First-principles data

When Cu2 Ga1 Na1 (R-3m, rhombohedral) is calculated with r²SCAN, the formation energy is -0.03 eV per atom.
When the (001) facet of Hg3 Mg1 Te4 (I-42m, tetragonal) is calculated with r2SCAN+rVV10, the ionization potential is 5.52 eV.
When a neutral potassium-site vacancy in Au1 Bi1 K2 (Cmcm, orthorhombic) is calculated with r²SCAN, the total magnetic moment change ΔM upon vacancy formation is 0.00 μ_B.
When the (101) facet of Ge3 La6 N2 (I4/mmm, tetragonal) is calculated with r²SCAN, the work function is 2.28 eV.
When the (110) facet of La5 Ru1 Te4 (I4/m, tetragonal) is calculated with r2SCAN+rVV10, the work function is 3.21 eV.
We ran the study of doping limits (r2SCAN+rVV10, against HSE06's band edges) on ScSeI (Pmmn) and found that its E_CBM − E_pin for n-type doping is -0.38 eV and its Fermi-level limit for hole doping, measured upward from the top of the valence band is -0.04 eV.
We ran r²SCAN on the (100) facet of Aurivillius-phase SrBi2Ta2O9 (Cmc21, orthorhombic) and found that its E_surf is 0.95 J/m².
Experimentally, Sc2Si2O7 (C2/m) has a density of 3.39 g/cm³. We ran r2SCAN0 on thortveitite-type Sc2Si2O7 and found that its calculated minimum direct energy gap is 7.78 eV, its density ρ is 3.43 g cm⁻³ and its energy above the lowest-energy combination of other phases is -35 meV atom⁻¹.
We ran r²SCAN on Ag1 Cs1 Te2 (C2/m, monoclinic) and found that its formation energy is -0.62 eV per atom.
When chalcopyrite LiInTe2 (I-42d) is calculated with r²SCAN, the K_0 is 26 GPa.
When the (21-30) surface of Zr6FeAl2 (P-62m) (no spin) is calculated with GGA-PBEsol, the E_surf is 1.86 J/m².
When LaRh6Sb4 (P-6m2) is calculated with r²SCAN, the net spin moment is 0.00 μB/atom.